Within PBEsol, a neutral O vacancy (Vac_O) (site 1 of 5) in ZnTe2V2O10 (P-1) (30-atom supercell) (remark: doubtful: differences from other cells or methods may come from unequal k-meshes, smearings or other settings) is found to have a maximum spin magnetic moment on a single atom of 0.616 μB.

Rb2MnBr4 (I4/mmm) was studied in r2SCAN, where its maximum spin magnetic moment on a single atom equals 4.550 μB.

Within HSE12s, cubic Laves phase TmAl2 is found to have a maximum spin magnetic moment on a single atom of 2.057 μB.

quadruple perovskite YMn3Al4O12 was studied in LDA+U (remark: not the ground state), where its maximum spin magnetic moment on a single atom equals 3.885 μB.

Within r2SCAN, a (10-10)-oriented slab of potassium cobalt chloride (KCoCl3) (approximately 12 Å thick, indexed in the ordered unit cell, with Na on the outermost K sites) (remark: doubtful: the run may have ended in a false, metastable or unconverged electronic or spin state) is found to have a maximum spin magnetic moment on a single atom of 2.581 μB.

Within HSE06, W substituting for Hf in HfO2 (P42/nmc) (1 in 16) (remark: doubtful: two programs disagree under PBEsol) is found to have a maximum spin magnetic moment on a single atom of 1.149 μB.

The (010) facet of double perovskite MgLa2IrO6 (11.2 Å thick) was studied in r²SCAN+D3(BJ), where its maximum spin magnetic moment on a single atom equals 0.526 μB.

A Ti substitutional on Bi (TiBi) (site 2 of 2) in calcium bismuth oxide (Ca2Bi2O7) (Imma) (substitution level 1/8) was studied in r2SCAN, where its maximum spin magnetic moment on a single atom equals 0.184 μB.

Within BEEF-vdW, the (010) facet of σ-Ni2P2O7 (9.8 Å thick) (remark: not the ground state) is found to have a maximum spin magnetic moment on a single atom of 1.655 μB.

magnesium iridium indium oxide (Mg2IrInO6) (R3) was studied in r²SCAN+rVV10 (remark: not the ground state), where its maximum spin magnetic moment on a single atom equals 0.979 μB.

cesium molybdenum fluoride (Cs2MoF5) (P4/mmm) was studied in AM05, where its maximum spin magnetic moment on a single atom equals 2.516 μB.

The (101) facet of CuSO4 (P-42c) (7.9 Å thick) was studied in PBEsol, where its maximum spin magnetic moment on a single atom equals 0.575 μB.

Within MGGAC, SrI2-type EuI2 is found to have a maximum spin magnetic moment on a single atom of 6.659 μB.

β-Co2As2O7 was studied in HSE06, where its maximum spin magnetic moment on a single atom equals 2.734 μB.

The (101) facet of Pu-In compound PuIn (P4/mmm) (10.5 Å thick) was studied in PBEsol+SOC (remark: doubtful: the cells may be in different spin or electronic states, so their differences needn't come from the stated change), where its maximum spin magnetic moment on a single atom equals 5.200 μB and its maximum absolute site-resolved orbital moment m_orb equals 2.328 μB.

barium rhodium bismuth oxide (BaRhBiO6) (P312) was studied in LDA, where its maximum spin magnetic moment on a single atom equals 0.969 μB.